Computed values

With DFT (r2SCAN), we obtain for Na2ZnSnSeTe3 in No. 8 a lowest optical phonon at the zone centre (negative if imaginary) of 38.91 cm⁻¹. Calculations on B4PAs2Sb in No. 160 (+1% biaxial strain in the (11-20) plane, other dimensions held) with DFT (LDA) yield a calculated band gap of 0.46 eV.